With PBEsol on r²SCAN+rVV10 geometries, we obtain for (Ga, F) co-substituted perovskite BaZrO3 (1 Ga on Zr sites and 1 F on O sites per 8 formula units) (minimum-energy configuration among those sampled, fully optimized, P4 symmetry, a ≤ b ≤ c in pseudocubic notation) (remark: not checked against measurements) an a-axis Born effective charge averaged over the Ba atoms of 2.72 e, a ⟨Z*_bb⟩ of Ba of 2.72 e, a mean Z*_cc(Ba) of 2.81 e, an a-axis Born effective charge averaged over the Zr atoms of 6.02 e, a ⟨Z*_bb⟩ of Zr of 6.02 e and a mean Z*_cc(Zr) of 5.82 e.